Q: What does r2SCAN+rVV10 give for the (21-31) TiV2 surface (P-3m1)?
A: The E_vac − E_F is 3.6 eV.

Q: What does HSE06 give for NaLiZn4In2Te8 (Pm)?
A: The average volume per atom is 32 Å^3/atom.

Q: What does AMSET without the carriers' screening of phonons (r2SCAN's bands fitted to HSE06's, with spin-orbit coupling) give for In2Te3S2 (C2/m) (temperature: 300, bands: hse06, carriers: electrons, doping: 19)?
A: The n-type carrier mobility at 300 K computed with AMSET is 192 cm² V⁻¹ s⁻¹, the AMSET electron mobility along the second-best axis at 300 K is 166 cm² V⁻¹ s⁻¹, the Fröhlich scattering fraction for electrons in the impurity-free crystal at 300 K is 98 %, the electron POP scattering rate at 300 K (undoped crystal) is 43.6 per ps, the μ_e (n = 10¹⁹ cm⁻³, 300 K, AMSET) is 132 cm² V⁻¹ s⁻¹ and the n-type electrical conductivity from AMSET at a carrier density of 10¹⁹ cm⁻³ and T = 300 K is 212 S/cm.

Q: What does r2SCAN give for Cs2RbBi2NbV2O12 (C2/c) (temperature: 300)?
A: The r2SCAN BTE lattice thermal conductivity along c at 300 K is 0.97 W/(m·K).